Calculated properties

HSE06 on r²SCAN geometries run on Ca interstitial in hydrogenated amorphous silicon (a-Si:H, 10 at.% H), energetically preferred site of each cell, arithmetic mean over cells (remark: not checked against measurements; a learned potential made the glass) finished: trap level Et − Ev (2+/0) = 0.70 eV
DD-RSH-CAM run on rutile titanium dioxide (space group P42/mnm), substitutional Ca impurity at the Ti site (Ca_Ti) finished: trap level Et − Ev (0/2-) = 1.07 eV, trap depth Ec − Et (0/2-) = 3.05 eV
HSE06 hybrid DFT run on wurtzite cadmium sulfide (space group P63mc), substitutional Ir impurity at the Cd site (Ir_Cd) (remark: spin-orbit coupling matters here, and is left out; less sure for a partly filled d or f shell) finished: trap level Et − Ev (2+/+) = 0.42 eV, trap depth Ec − Et (2+/+) = 1.81 eV, trap level Et − Ev (+/0) = 0.97 eV, trap depth Ec − Et (+/0) = 1.25 eV
DD-RSH-CAM run on hexagonal lanthanum oxide (space group P-3m1), substitutional B impurity at the La site (B_La) (remark: r2SCAN misplaces the host's 4f levels; the host's gap may be too wide) finished: trap level Et − Ev (0/-) = 5.42 eV, trap depth Ec − Et (0/-) = 0.81 eV
HISS run on α-quartz SiO2 (space group P3221), Al on Si's site next to interstitial H, net spin 1 μB at charge +1 and 0 μB at charge 0 (remark: this method missed its lab check) finished: trap level Et − Ev (+/0) = 0.70 eV, trap depth Ec − Et (+/0) = 8.27 eV
G0W0@r²SCAN + r²SCAN relaxation energies run on hafnon (hafnium silicate), Cu interstitial (Cu_i) (remark: a lower state may be missing; less sure for a partly filled d or f shell; a charge may not be stable; the carriers may be the host's own; an unsure finite-size correction; the host's gap may be too narrow; a doubtful quasiparticle; not converged with the cell's size; not checked against measurements) finished: trap level Et − Ev (3+/2+) = 0.26 eV
HSE06 on r²SCAN geometries run on added Mn atom in a-SiCN:H (H content 39 at.%), energetically preferred site of each cell, arithmetic mean over cells (remark: not checked against measurements; the glass is a bond-switching model) finished: trap level Et − Ev (2+/0) = 1.67 eV
HSE06 hybrid DFT run on stibnite Sb2S3 (space group Pnma), interstitial N (remark: a lower state may be missing; a charge may not be stable; this method missed its lab check) finished: trap level Et − Ev (4+/3+) = 0.43 eV, trap depth Ec − Et (4+/3+) = 1.41 eV